gaseous P(OH)⁻, anion of: hydroxophosphorus / ωB97M-V//ωB97X-D3(BJ) / ground-state spin multiplicity (2S + 1) 2
Cu (Fm-3m), free-standing 1.24 nm thick (111) film, 6 atomic layers, with 9 F atoms/nm² adsorbed in an ordered layer on the top face / PBEsol on rescaled r2SCAN geometries / DOS at EF per conductor atom 0.314 states/(eV atom)
wurtzite GaN (P63mc), Mg on Ga's site, charge 0, spin 1/2, about C1 symmetry, nucleus: Mg with 4 N at 2.03 to 2.05 Å, part of the defect, 2.05 Å from the atom with the most spin / HSE06 (remark: may not be the lowest state of this charge; the cell is far too small for this state; the isotropic part lacks core polarization) / isotropic HFCC of magnesium-25 2.27 MHz / axial component b of the ²⁵Mg hyperfine tensor (A∥ = A_iso + 2b) -0.18 MHz
Al(CH₃)₂F/Mo(111) adsorption system / detailed balance with unit sticking on rev-vdW-DF2 (remark: this method missed its lab check on binding energies) / log10 of the desorption rate constant in s⁻¹ at 200 °C -13.0 / log10 of the desorption rate constant in s⁻¹ at 300 °C -7.5 / log10 of the desorption rate constant in s⁻¹ at 400 °C -3.7
hydrogenated amorphous silicon carbide (SiC:H) with 42% H (modelled as Si40C44H60), reaction Si-C + NH3 → Si-NH2 + H-C of one molecule with one Si-C bond, at one 1.91 Å bond picked for a low transition state and for a low product, with the attacked Si bonded to 1 H and 3 C, and the leaving C to 1 H and 3 Si at angles of 101°, 103° and 131° to the bond, at the transition state / r2SCAN+rVV10 (remark: the glass is a bond-switching model) / imaginary-mode wavenumber with the rest of the host held rigid 173 cm^-1 / interatomic distance from the attacked Si center to the leaving-group C 2.89 Å / Si–N_mol distance at the attacked Si 1.94 Å / distance of the transferred hydrogen atom from the molecule's nitrogen atom 1.03 Å / distance d(C–H) between the leaving and transferred atoms 2.21 Å
interstitial N₂ in amorphous In-Zn-O (In:Zn = 1:1), at a site beside a void where it rests at charge 0 as an N2 molecule, with N bonded to In at 2.34 Å, and N bonded to In at 2.52 Å, Fermi level at the conduction band minimum, against N2 gas / DD-PBE0 (remark: a learned potential made the glass; not checked against measurements; without dispersion; one site in one model) / E_form, charge state 0 1.93 eV
substoichiometric polar Pca2_1 ZrO₂ with uncompensated oxygen vacancies occupying 3.12% of the O sublattice, (111) film at +2% biaxial strain, Zr32O62 cell, single domain, axis 1 the long one and 3 along the polarization as counted from fluorite / r2SCAN+rVV10 (remark: not checked against measurements) / C44 81 GPa / C55 71 GPa / C66 109 GPa
water-induced Ge–Ge bond scission in the GeH₂(OH)-GeH₃ cluster model of germanium in aqueous solution, 3 further explicit waters, in pure water, direct path with no adduct / LC-ωPBE-D3(BJ)/SMD//B3LYP-D4 (remark: this method missed its lab check; ωB97M-V's barriers for Ge and SiGe are far above those from measured etch rates) / Gibbs energy of activation at 25 °C taken as the largest increase from the reactants or any preceding minimum 160.1 kJ mol⁻¹ / decadic logarithm of the Eyring–Polanyi rate per bond in s⁻¹ at 25 °C in neat water -15.3
amorphous InGaZnO₄ generated with a cooling rate of 3 K/ps, O atom (bonded to 1 In and 3 Zn; to 2 In and 1 Zn without the defect; 2.15 Å from the defect) at an O vacancy holding one H (charge -1; as H on metal; the missing O was bonded to 2 In and 1 Zn; nearest metals Zn at 1.4 Å, Ga at 1.5 Å, In at 2.4 Å, Zn at 2.9 Å and Zn at 3.5 Å) / r2SCAN (remark: such values missed their lab check; a learned potential made the glass; metals trap two of the electrons, and in HSE06 such forms are almost never as stable as charge +1) / ¹⁷O quadrupolar coupling constant C_Q -5.05 MHz / EFG asymmetry parameter η 0.43
tetragonal ordered Ge₀.₂₅Si₀.₇₅ (P4̄m2), Cu-on-Si substitution (Cu_Si), an ordered alloy, on the 2g site with 2 Si + 2 Ge neighbours at a mean 2.38 Å / HSE06 (remark: less sure for a partly filled d or f shell; this method missed its lab check) / acceptor ionization energy (0/−) 0.46 eV / (0/−) charge transition level below the CBM 0.46 eV
otherwise H-covered 4H-SiC(11-20), reaction H(g) + CH3* → CH4(g) (abstraction by a radical) at a surface Si atom, a neighbouring C bears H, 1.07 nm² cell / ωB97M-V//r2SCAN+rVV10 (remark: not checked against measurements) / reaction energy with both reactants and products at infinite separation -0.82 eV
wurtzite Al0.75Sc0.25N with Ga on 16.7% of the cation sites, (0001) film at +2% biaxial strain, one quasi-random Al28Sc12Ga8N48 cell / r2SCAN+rVV10 (remark: not checked against measurements) / static dielectric tensor component ε11 = ε22 at constant strain (3 ∥ c) 9.70 / ε33^S (static) 13.28